DFT results

crystal; symmetry; system; theory; remark; dislocation binding energy for a Fermi level 0.53 eV above the valence band maximum, positive if attractive [eV]; dislocation binding energy for a Fermi level 2.23 eV above the valence band maximum, positive if attractive [eV]
silicon carbide (SiC); F4̄3m; Sc on Si's site at the C core of the 30° Shockley partial, Burgers vector 1/6⟨112⟩, line along ⟨110⟩, glide plane (111), core structure: glide set, with its core atoms paired along the line, one defect per 12.3 Å of line; HSE06 on r2SCAN geometries; the same calculation in r2SCAN missed its lab check in Si; 1.76; 1.23